* TlNa3F6 (space group No. 14): DFT-r2SCAN electronic dielectric constant 2.13, frequency of the softest optical mode at the Brillouin-zone center -43 cm^-1, highest optical phonon frequency for q → 0 including the nonanalytic term 488 cm^-1
* lithium triniobate (LiNb3O8) (space group No. 189): DFT-HSE06 electronic dielectric constant 5.81, frequency of the softest optical mode at the Brillouin-zone center -251 cm^-1, highest optical phonon frequency for q → 0 including the nonanalytic term 961 cm^-1
* IrSbAs (space group No. 14): DFT-r2SCAN electronic dielectric constant 21.82, frequency of the softest optical mode at the Brillouin-zone center 81 cm^-1, maximum vibrational wavenumber 255 cm^-1
* bismuth(III) arsenate (BiAsO4) (space group No. 11): DFT-r2SCAN electronic dielectric constant 4.14
* B-tantala: DFT-r2SCAN electronic dielectric constant 5.14, frequency of the softest optical mode at the Brillouin-zone center 85 cm^-1, highest optical phonon frequency for q → 0 including the nonanalytic term 986 cm^-1 [measured: Ta2O5 (phase not stated): electronic permittivity 4.84 (from refractive index squared)]
* PbSnAs2O8 (space group No. 12): DFT-r2SCAN electronic dielectric constant 3.57, frequency of the softest optical mode at the Brillouin-zone center -27 cm^-1, highest optical phonon frequency for q → 0 including the nonanalytic term 938 cm^-1
* lithium sodium sulfate (NaLiSO4) (space group No. 82): DFT-r2SCAN electronic dielectric constant 2.24, frequency of the lowest-lying optical mode 133 cm^-1, highest optical phonon frequency for q → 0 including the nonanalytic term 1201 cm^-1, Pekar factor 1/ε∞ − 1/ε_0 0.289
* lithium peroxide (Li2O2) (space group No. 62): DFT-r2SCAN electronic dielectric constant 2.74, frequency of the lowest-lying optical mode 91 cm^-1, highest optical phonon frequency for q → 0 including the nonanalytic term 873 cm^-1, Pekar factor 1/ε∞ − 1/ε_0 0.247